With r²SCAN ΔSCF, we obtain for the V_{O}-V_{O} associate in IGZO [P2/m, #10] (Ga and Zn ordered in rows, charge 0, on the O site with 2 Ga at 1.88 to 2.15 Å and 2 Zn at 1.97 Å, atom: Zn with 4 O at 2.01 to 2.26 Å, 1.7 Å from the defect) (remark: such values missed their lab check, which had only other elements) a Zn 2p XPS chemical shift relative to the defect-free host of 0.22 eV, an initial-state contribution to the Zn 2p core-level shift relative to the perfect crystal of 0.81 eV and a core-hole screening component of the zinc 2p XPS chemical shift vs. the defect-free crystal of -0.59 eV.